Calculated properties

| crystal | symmetry | case | theory | result |
|---|---|---|---|---|
| Cu3Al4AsS6 | R3, #146 | - | HSE06 | theoretical energy band gap 3.01 eV |
| (100) V3Ni6Al surface | P21/m, #11 | - | BEEF-vdW, on RPBE's structures | adsorption energy ΔE_H calculated with the BEEF-vdW functional -0.36 eV; adsorption energy ΔE_N calculated with the BEEF-vdW functional -1.01 eV; difference in adsorption energies ΔE_ads(H) − ΔE_ads(N) at the BEEF-vdW level 0.65 eV |
| CoGa2Al | Cmcm, #63 | - | r²SCAN | shear modulus 60 GPa; Young's modulus E 153 GPa |
| Hf2N2Te | P63/mmc, #194 | - | r²SCAN | shear modulus 69.2 GPa; Young's modulus E 180 GPa |
| Sc6Ta3C6S2Br | P-3m1 | - | r²SCAN | K0 165 GPa |
| ScAl3C3 | R3m, #160 | - | r²SCAN | formation energy per atom -0.47 eV/atom |
| Cs6Ag3BiTa2Te12 | Fddd | - | HSE06 | theoretical energy band gap 0.00 eV |
| Ni9CdInSnN3 | R3m, #160 | - | r²SCAN | K0 156 GPa |
| SrAgTiTaO6 | R3 | - | r²SCAN | mass density 7.14 g/cm³; decomposition energy (negative if stable) 36 meV atom⁻¹; cohesive energy 6.27 eV/atom |
| sodium bismuth sulfide | Cmme, #67 | - | r²SCAN+rVV10 | formation energy per atom -0.90 eV/atom |
| LiMg4Zn2AlTe8 | I-4m2, #119 | - | r²SCAN | shear modulus 15 GPa; Young's modulus E 40 GPa |
| Ta3VO | Cm | - | r²SCAN | maximum local magnetic moment 0.87 μ_B; net magnetization 0.00 T; modulus of the electron spin polarization P(EF) 0.00 %; ferromagnetic stabilization energy relative to the lowest competing magnetic order -28 meV per magnetic atom |
| Ga2ZrSe2S2 | R3m, #160 | - | r²SCAN | formation energy per atom -1.16 eV/atom |
| (0001) TlPt2Se3 surface | P-3m1, #164 | - | r²SCAN+rVV10 | ionization potential 5.11 eV |
| NaSr5Zn6O12 | Pm | neutral O vacancy, O-rich | r²SCAN | energy of formation 0.19 eV |
| CuTaO3 | R-3, #148 | - | r²SCAN | formation energy per atom -2.17 eV/atom |
| Mn3CdB | Pm-3m, #221 | - | r²SCAN | mass density 6.71 g/cm³; cohesive energy 3.44 eV/atom; DOS(EF) 0.264 per eV per atom |
| LaCu2AlSe4 | P3121, #152 | - | r²SCAN | shear modulus 25 GPa; Young's modulus E 67 GPa |
| CuAuGa2S4 | I-4 | - | HSE06 | theoretical energy band gap 1.63 eV |
| Fe2Pt | P4/mmm | - | r²SCAN | mass density 12.71 g/cm³; decomposition energy (negative if stable) 38 meV atom⁻¹; cohesive energy 5.22 eV/atom; DOS(EF) 0.72 per eV per atom |
| Ta14HgGa3SnC10 | P3m1 | - | r²SCAN | mean atomic volume 13.4 Å³/atom |
| Rb2Ba3Ag18 | R-3m, #166 | - | r²SCAN+rVV10 | K0 36 GPa |
| CuTi27N21 | Cm | - | r²SCAN | net spin moment 0.00 Bohr magnetons per atom |
| Ag7NiAl8Te15I | P1 | - | r²SCAN | shear modulus 18 GPa; Young's modulus E 47 GPa |